Formula & Space group & System & Method & Electron affinity [eV] \\
\hline
Cd₃Hg₂SeTe₄ & Imm2, no. 44 & (100) surface plane, 6.8 Å film & HSE06 & 3.84 \\
SrPtO₃ & R3̄, no. 148 & (101̄1) surface plane, 9.2 Å film & GGA-PBEsol & 4.86 \\